Calculated properties

According to DFT-r2SCAN, tetragonal Hf2TiNi4Sb4 (space group I-42m) has a refractive index for light polarized perpendicular to the c axis of 4.316 and a n (E ∥ c) of 4.245.
At the DFT-r2SCAN level, GeSiON2 (space group Cm) shows an index of refraction for b-polarized light of 1.816, a n for E ∥ (θ = 84° from z, φ = 0° from x) of 1.882 and a n for E ∥ (θ = 6° from z, φ = 180° from x) of 1.922.
According to DFT-r2SCAN, tetragonal AgCu2TaS4 (space group P-42m) has a refractive index for light polarized perpendicular to the c axis of 2.342 and a n (E ∥ c) of 2.225.
At the r²SCAN and r²SCAN+rVV10 level, monoclinic Mg2CdTe3 (space group Cc) shows an index of refraction for b-polarized light of 2.371, a n for E ∥ (θ = 85° from z, φ = 0° from x) of 2.373 and a n for E ∥ (θ = 5° from z, φ = 180° from x) of 2.379.
According to r²SCAN and r²SCAN+rVV10, rhombohedral Ag3VSeS3 (space group R3m) has a refractive index for light polarized perpendicular to the c axis of 2.405 and a n (E ∥ c) of 2.348.
At the DFT-r2SCAN level, rhombohedral BiScO3 (space group R3m) shows a refractive index for light polarized perpendicular to the c axis of 2.212 and a n (E ∥ c) of 2.138.
According to DFT-r2SCAN, tetragonal Hg2SnSiP4 (space group I-4) has a refractive index for light polarized perpendicular to the c axis of 3.646 and a n (E ∥ c) of 3.609.
At the DFT-r2SCAN level, tetragonal BiCu2GaSe4 (space group I-42m) shows a refractive index for light polarized perpendicular to the c axis of 3.335 and a n (E ∥ c) of 3.126.